Within DFT-PBEsol, the band of the Si-O stretch of OH bonded to Si (2 modes per cell) at the reacting site after the step O-HfI3* + NH3 → O-HfI2(NH2)* + HI (earlier: HfI4 binds at O-H and loses I as HI) on hydroxylated α-cristobalite SiO$_2$(101) (single silanols, 4.9 OH/nm²) (lateral cell size 1.6 nm²) (remark: another conformer than in r2SCAN+rVV10; the product may have lower forms) is found to have a mean bond distance of the stretching bonds of 1.620 angstrom.